Calculated properties

Task: estimate the LAK on r2SCAN geometries result for a Zn atom (bonded to 4 O; 3.10 Å from the defect) at interstitial H (charge -1; as H on metal; nearest metals Zn at 1.6 Å, Zn at 1.8 Å, Ga at 2.5 Å, Zn at 3.1 Å and In at 3.2 Å) in amorphous In-Ga-Zn oxide (In:Ga:Zn = 1:3:6) (remark: such values missed their lab check; a learned potential made the glass; usually not the lowest form at this charge).
Answer: ⁶⁷Zn NMR quadrupolar coupling parameter C_Q 16.5 MHz

Task: estimate the HSE06 on r2SCAN geometries result for a Zn atom (bonded to 4 O; 3.74 Å from the defect) at an O vacancy (charge +2; the missing O was bonded to 1 In and 3 Zn; nearest metals Zn at 2.4 Å, Zn at 2.5 Å, Zn at 2.7 Å, Zn at 3.1 Å and In at 3.1 Å) in amorphous In-Zn oxide (In:Zn = 1:5) (remark: such values missed their lab check; a learned potential made the glass; includes a lasting rearrangement of the glass).
Answer: ⁶⁷Zn NMR quadrupolar coupling parameter C_Q -18.7 MHz

Q: What does HSE06 on r2SCAN geometries give for a Zn atom (bonded to 5 O; 3.80 Å from the defect) at interstitial H (charge -1; as a hydroxyl; nearest metals Zn at 2.4 Å, Zn at 2.4 Å, Zn at 2.4 Å, Zn at 2.7 Å and Ga at 2.9 Å) in amorphous GaZnO_x (Ga/Zn = 1/2) (remark: such values missed their lab check; a learned potential made the glass; it may ionize in a larger cell; metals trap two of the electrons, and in HSE06 such forms are almost never as stable as charge +1; includes a lasting rearrangement of the glass)?
A: The ⁶⁷Zn NMR quadrupolar coupling parameter C_Q is 13.7 MHz.

Task: estimate the HSE06 on r2SCAN geometries result for a Zn atom (bonded to 4 O; 2.90 Å from the defect) at an O vacancy (charge +2; the missing O was bonded to 1 In and 3 Zn; nearest metals Zn at 1.9 Å, Zn at 2.3 Å, In at 2.3 Å, Zn at 2.6 Å and Zn at 2.9 Å) in amorphous InZnO_x (In/Zn = 1/2) (remark: such values missed their lab check; a learned potential made the glass).
Answer: ⁶⁷Zn NMR quadrupolar coupling parameter C_Q 12.8 MHz

Task: estimate the HSE06 on r2SCAN geometries result for a Zn atom (bonded to 4 O; 3.74 Å from the defect) at interstitial H (charge -1; as H on metal; nearest metals Ga at 1.6 Å, Ga at 2.5 Å, Ga at 2.9 Å, Ga at 3.0 Å and Ga at 3.2 Å) in amorphous GaZnO_x (Ga/Zn = 2/1) (remark: such values missed their lab check; a learned potential made the glass; usually not the lowest form at this charge).
Answer: ⁶⁷Zn NMR quadrupolar coupling parameter C_Q 28.8 MHz

Task: estimate the DFT-r2SCAN result for a Zn atom (with a share of the trapped electrons; neighbours O at 1.93, 1.94 and 2.15 Å; nearest metal In at 2.64 Å; 1.76 Å from the defect) at an O vacancy with one H 3.6 Å away (charge -1; as H on metal; the missing O was bonded to 2 In, 1 Ga and 1 Zn; the metals nearest to the vacant site are Zn at 1.8 Å, In at 1.8 Å, Zn at 2.5 Å, In at 2.7 Å and In at 3.5 Å) in amorphous multicomponent oxide with In, Ga and Zn cations in a mole ratio of 4:1:1 (remark: such values missed their lab check; a learned potential made the glass; it may ionize in a larger cell; metals trap two of the electrons, and in HSE06 such forms are almost never as stable as charge +1).
Answer: ⁶⁷Zn NMR quadrupolar coupling parameter C_Q 23.3 MHz and η (EFG) 0.42

Task: estimate the HSE06 on r2SCAN geometries result for a Zn atom (bonded to 4 O; 2.70 Å from the defect) at an O vacancy holding two H (charge 0; as two H on metals; the missing O was bonded to 3 In and 1 Zn; nearest metals In at 2.0 Å, In at 2.1 Å, Zn at 2.5 Å, In at 2.6 Å and Zn at 3.2 Å) in amorphous In-Ga-Zn oxide (In:Ga:Zn = 2:1:3) (remark: such values missed their lab check; a learned potential made the glass; the sign means little, as η is near 1).
Answer: ⁶⁷Zn NMR quadrupolar coupling parameter C_Q 21.7 MHz

Q: What does DFT-r2SCAN give for a Zn atom (bonded to 4 O; 2.90 Å from the defect) at interstitial H (charge -1; as a hydroxyl; nearest metals Zn at 2.3 Å, Zn at 2.4 Å, Zn at 2.5 Å, In at 2.5 Å and Zn at 2.8 Å) in amorphous In-Ga-Zn oxide (In:Ga:Zn = 5:1:6) (remark: such values missed their lab check; a learned potential made the glass; it may ionize in a larger cell; metals trap two of the electrons, and in HSE06 such forms are almost never as stable as charge +1)?
A: The ⁶⁷Zn NMR quadrupolar coupling parameter C_Q is 28.4 MHz and the η (EFG) is 0.27.

Q: What does HSE06 on r2SCAN geometries give for a Zn atom (bonded to 4 O; 3.45 Å from the defect) at interstitial H (charge -1; as H on metal; nearest metals Ga at 1.6 Å, Zn at 1.8 Å, Ga at 3.1 Å, In at 3.2 Å and Ga at 3.3 Å) in amorphous multicomponent oxide with In, Ga and Zn cations in a mole ratio of 1:3:2 (remark: such values missed their lab check; a learned potential made the glass; usually not the lowest form at this charge)?
A: The ⁶⁷Zn NMR quadrupolar coupling parameter C_Q is -22.4 MHz.

Q: What does DFT-r2SCAN give for a Zn atom (bonded to 4 O; 3.91 Å from the defect) at interstitial H (charge -1; as H on metal; nearest metals Zn at 1.6 Å, Zn at 1.7 Å, Zn at 2.0 Å, Zn at 2.6 Å and Zn at 3.4 Å) in amorphous In-Zn oxide (In:Zn = 1:3) (remark: such values missed their lab check; a learned potential made the glass; usually not the lowest form at this charge)?
A: The ⁶⁷Zn NMR quadrupolar coupling parameter C_Q is 14.7 MHz and the η (EFG) is 0.74.

Q: What does HSE06 on r2SCAN geometries give for a Zn atom (bonded to 5 O; to 4 O without the defect; 3.08 Å from the defect) at an O vacancy with one H 2.6 Å away (charge -1; as H on metal; the missing O was bonded to 1 In and 2 Ga; the metals nearest to the vacant site are Ga at 1.4 Å, In at 1.9 Å, Ga at 2.1 Å, Zn at 3.1 Å and Ga at 3.4 Å) in amorphous multicomponent oxide with In, Ga and Zn cations in a mole ratio of 1:4:1 (remark: such values missed their lab check; a learned potential made the glass; metals trap two of the electrons, and in HSE06 such forms are almost never as stable as charge +1)?
A: The ⁶⁷Zn NMR quadrupolar coupling parameter C_Q is 15.6 MHz.

Task: estimate the HSE06 on r2SCAN geometries result for a Zn atom (bonded to 4 O at 1.90 to 2.07 Å) (the higher in coupling of 2 such) in amorphous GaZnO_x (Ga/Zn = 1/5) (quenched, defect-free, sample ID 5) (remark: such values missed their lab check; a learned potential made the glass).
Answer: ⁶⁷Zn NMR quadrupolar coupling parameter C_Q 26.6 MHz